Computed values

NiCoTe4 (P2/m, No. 10); r2SCAN+rVV10; formation energy from the elements: -0.22 eV per atom
NaCl-type barium oxide, Ba_i defect; r2SCAN with HSE06 band edges (remark: further charges may be stable); (0/1+) thermodynamic transition level above the valence band edge: 3.32 eV; (0/1+) thermodynamic transition level below the conduction band edge: 0.00 eV
ordered Ga0.25Al0.75Sb (P-43m, No. 215), Fe_Ga defect; r2SCAN+rVV10 with HSE06 band edges; zero-phonon line for electron capture in charge state 0: 0.60 eV; structural relaxation energy after a defect of charge 0 captures an electron: 0.06 eV; emission peak energy for radiative electron capture in charge state 0: 0.54 eV; emission bandwidth at 300 K for electron capture by a center of charge 0: 0.13 eV
BaZnO2 (P3121), Ba vacancy, in the growth that favours it most; r2SCAN with HSE06 band edges (remark: further charges may be stable); E_form at the VBM (q = -1): 4.36 eV; E_form at the VBM (q = -2): 5.36 eV
Mo0.75Nb0.25Se2 (R3m, No. 160), random-alloy phase; r2SCAN+rVV10; average first-neighbour Mo–Se interatomic distance: 2.53 Å; average first-neighbour Nb–Se interatomic distance: 2.58 Å
(110)-oriented Mg2VN3 surface (C2/c, No. 15), outermost layer Mg, subsurface N and Mg, from the bulk band edges; r²SCAN; CBM depth below vacuum: 2.74 eV
disilicon dinitride oxide (Cmc21, No. 36), O_N–Al_Si complex; PBE0 (remark: the host may rearrange around Al_Si–O_N(-2)); binding energy E_b (Al_Si¹⁻ + O_N¹⁻ → (Al_Si–O_N)²⁻, > 0 is attractive): -0.32 eV
(11-1)-oriented AgGaTeSe surface (Cc, No. 9), outermost layer Te, subsurface Ga, from the bulk band edges; HSE; ionisation energy: 5.56 eV
Sr2BiInSe5 (Cmc21), (010) surface, ending in Se over Se, from the bulk band edges; HSE; CBM depth below vacuum: 4.32 eV
β-silicon nitride, P_i defect; r2SCAN with HSE06 band edges; 300 K emission peak width (FWHM) for capture of a VBM hole by the -1 charge state: 0.63 eV
(0001)-oriented SnNb3S6 surface (P6322, No. 182), outermost layer half a layer of Sn, subsurface 3 S; r²SCAN; Sn surface-atom displacement along the outward normal, referenced to the slab center: -0.42 Å
(010)-oriented ZnGeAsP surface (Cc, No. 9), outermost layer ZnGeAsP, subsurface ZnGeAsP; r²SCAN; depth of empty surface states below the conduction band minimum: 0.60 eV; directionally averaged tensile surface stress: 0.7 N/m